{"formula": "AgBaNaSnTe4", "sg": "I-4, tetragonal", "xc": "r2SCAN", "remark": "doubtful", "ε_s": 13.3}
{"formula": "Ca2IN", "sg": "P63/mmc, hexagonal", "case": "(10-10) plane strained biaxially by +3%", "xc": "r2SCAN+D3(BJ)-ATM", "ε_s": 14.9}
{"formula": "scheelite-type lead tungsten oxide", "case": "relaxed from I41/a", "experiment": "static permittivity 21.4 (ceramic, microwave frequency)", "xc": "PBEsol", "ε_s": 22.7}
{"formula": "silver thioaluminate", "sg": "P3m1, trigonal", "case": "(0001) plane strained biaxially by +3%", "xc": "PBEsol", "ε_s": 22.1}
{"formula": "beta-Y2NCl3", "sg": "C2/m", "xc": "PBEsol", "ε_s": 8.5}
{"formula": "yttrium scandium indium nitride YScInN3", "sg": "P3m1, trigonal", "xc": "PBEsol", "ε_s": 45.4}
{"formula": "rubidium thallium sulfide RbTlS", "sg": "P3m1, trigonal", "xc": "PBEsol", "ε_s": 9.9}
{"formula": "ordered GaSe0.75S1.25", "sg": "P1, triclinic", "case": "(001) plane strained biaxially by +1.2%", "xc": "r2SCAN", "ε_s": 9.4}
{"formula": "BLiSe2", "sg": "I-42d, tetragonal", "case": "pressure: 1.5 GPa", "xc": "BLYP", "ε_s": 8.1}
{"formula": "Mg3S2Se4Zn3", "sg": "Cm, monoclinic", "xc": "PBEsol", "ε_s": 8.5}
{"formula": "Al2BN3", "sg": "Cc, monoclinic", "case": "(100) plane strained biaxially by +1%", "xc": "PBEsol", "ε_s": 9.7}
{"formula": "GeHf2N4", "sg": "I-42d, tetragonal", "case": "uniaxial [001] strain of -1.2%", "xc": "r2SCAN", "ε_s": 27.5}
{"formula": "dicalcium stannate", "sg": "Pbam, orthorhombic", "case": "pressure: 9 GPa", "xc": "PBEsol", "ε_s": 10.9}
{"formula": "F6He2SrTi", "sg": "Fm-3m, cubic", "case": "in the CaHe2TiF6 lattice", "xc": "LDA", "ε_s": 6.8}
{"formula": "cesium potassium gold arsenide CsKAuAs", "sg": "P21/m, monoclinic", "case": "pressure: 2 GPa", "xc": "PBEsol", "remark": "doubtful", "ε_s": 12.3}
{"formula": "sodium tellurate(VI)", "sg": "I-42m, tetragonal", "xc": "PBEsol", "ε_s": 4.3}
{"formula": "baddeleyite-type NNbO", "case": "(010) plane strained biaxially by +1%", "xc": "r2SCAN", "ε_s": 29.8}
{"formula": "AsMgNaO4", "sg": "I-4, tetragonal", "xc": "r2SCAN+D3(BJ)-ATM", "ε_s": 4.8}
{"formula": "barium gallate", "sg": "Fd-3m, cubic", "xc": "r2SCAN", "ε_s": 15.4}
{"formula": "ordered KAuI0.5Cl1.5", "sg": "Cm, monoclinic", "xc": "PBEsol", "ε_s": 4.6}
{"formula": "HfK2O6Te", "sg": "Fm-3m, cubic", "xc": "r2SCAN+D3(BJ)", "ε_s": 15.3}
{"formula": "rocksalt magnesium selenide", "case": "(110) plane strained biaxially by +4.5%", "xc": "PBEsol", "ε_s": 28.0}
{"formula": "Al2As2GaSb", "sg": "I-4m2, tetragonal", "xc": "PBEsol", "remark": "doubtful", "ε_s": 14.3}
{"formula": "MgCdPbZnSe4", "sg": "I-4", "case": "+2% uniaxial strain along [110]", "xc": "r2SCAN", "ε_s": 10.5}
{"formula": "Mg2Sn2GeO8", "sg": "C2", "xc": "r2SCAN", "ε_s": 9.3}
{"formula": "Be5CdS4Te2", "sg": "P3m1, trigonal", "xc": "PBEsol", "remark": "doubtful", "ε_s": 8.7}
{"formula": "BaSr3Mg2AsP3", "sg": "Cm", "xc": "PBEsol", "remark": "doubtful", "ε_s": 15.8}
{"formula": "potassium trithioantimonate(III)", "sg": "R3m, rhombohedral", "xc": "PBEsol", "ε_s": 8.7}
{"formula": "SrO2", "sg": "Cmcm", "xc": "GAM", "ε_s": 7.2}
{"formula": "Br4Cl2Cs2Ti", "sg": "I4/mmm, tetragonal", "xc": "r2SCAN", "ε_s": 6.6}
{"formula": "magnesium cadmium zinc telluride Mg2Cd3ZnTe6", "sg": "C222, orthorhombic", "xc": "PBEsol", "remark": "doubtful", "ε_s": 10.2}
{"formula": "sodium lithium zinc selenide NaLiZnSe2", "sg": "Cm, monoclinic", "xc": "PBEsol", "remark": "doubtful", "ε_s": 10.7}